First-principles data

Crystal & Symmetry & Method & Remark & ΔE$_f$ [eV atom⁻¹] \\
\hline
cubic RbSrLaWO$_6$ & F-43m, no. 216 & SCAN & doubtful: it includes the strain energy of another functional's geometry & -2.87 \\
rhombohedral InGaMgO$_4$ & R3m, no. 160 & MACE-MPA-0 (machine-learned potential) & - & -2.15 \\
Sr2HfTiO6 & Pmm2 & DFT (PBE) & - & -3.26 \\
cubic CoCu$_3$ & Fm-3m, no. 225 & DFT (PBE) & - & 0.21 \\
Rb2CaSnBr6 & P4/mmm & DFT (PBE) & - & -1.64 \\
monoclinic NbTaO$_4$ & Cm, no. 8 & PBE+D3(BJ) & - & -2.27 \\
tetragonal SrZrPd$_4$Al$_4$ & P4mm, no. 99 & MACE-MPA-0 (machine-learned potential) & - & -0.71 \\
tetragonal CaSrSn$_2$O$_6$ & I-42m, no. 121 & MACE-MPA-0 (machine-learned potential) & - & -2.36 \\
BaSrNCl & R3m & DFT (PBE) & - & -1.43 \\
Mg5SeTe4 & R3m & DFT (PBEsol) & - & -0.89 \\
trigonal Ga$_3$AlAs$_3$Sb & P3m1, no. 156 & DFT-LDA & - & -0.25 \\
In2GaAs3 & Imm2 & PBE+D3(BJ) & doubtful: it includes the strain energy of another functional's geometry & -0.21 \\
rhombohedral Ga$_4$TeSe$_2$S & R3m, no. 160 & PET-MAD-S 1.6+D3(BJ) (machine-learned potential) & - & -0.63 \\
trigonal CaAgGaSb$_2$ & P3m1, no. 156 & SCAN & doubtful: it includes the strain energy of another functional's geometry & -0.37 \\
monoclinic In$_2$Ga$_3$AlSb$_6$ & Cm, no. 8 & PET-MAD-S 1.6 (machine-learned potential) & - & -0.21 \\
tetragonal CaCo$_2$P$_2$ & I4/mmm, no. 139 & PET-OMat-S (machine-learned potential) & - & -0.87 \\